Li6OsO6 in No. 148
functional: r2SCAN
average electron effective mass: 4.70 m_0

I in No. 71
functional: r2SCAN+rVV10
visible light transmission (VLT) through a 10 nm film: 84 %
spectral width of the hyperbolic regime: 4.84 eV
average interband ε₂ between 800 and 2500 nm: 0.86

GaSe2 in No. 2
functional: r2SCAN+rVV10 shifted to the HSE06 gap
computed energy difference ΔE (absorption onset minus band gap): 0.11 eV
lowest photon energy with direct absorption coefficient α_dir ≥ 10 μm⁻¹: 3.15 eV
coefficient of direct absorption for 589 nm light: 2.5 per μm
limiting efficiency of a 0.5-micrometre-thick solar cell based on the direct absorption spectrum: 24.9 %

ScCuAu4Al2 in No. 166
functional: r2SCAN
Drude plasma energy ħΩ_p: 5.78 eV
rms band velocity at the Fermi level: 7.65 ×10⁵ m/s
product of resistivity and mean free path: 11.6 ×10⁻¹⁶ Ω m²
lowest plasma frequency ω_p: 5.40 eV
highest plasma frequency ω_p in any direction: 5.97 eV
ρλ product along the best axis: 11.0 ×10⁻¹⁶ Ω m²